Calculated properties

Formula	Symmetry	Case	Method	Remark	Enthalpy of formation [eV atom⁻¹]
ordered AlP0.625As0.375	Amm2	54% unlike-species pairs, Amm2 ordering	DFT (r2SCAN)	-	-0.70
EuTaO4	C2/c	-	DFT (r2SCAN)	doubtful: it includes the strain energy of another functional's geometry	-3.30